Within transition-state theory on r2SCAN+rVV10 (no better than guessing on published processes), the initial uptake of BCl3 with no inhibitor on clean Si(100)-p(2×2) with buckled dimers vs. amorphous HfO₂ with 6.7 OH/nm² (at 10 Pa precursor) (remark: this method missed its lab check on sticking probabilities; first steps on ideal surfaces, not a film's selectivity; one patch of a glass that a learned potential made; this approach missed its lab check on selectivity; uptake on HfO2 may be too high; uptake on bare Si may be too high) is found to have a Δlog₁₀(uptake rate) at 400 °C (bare Si minus HfO₂) of -0.1.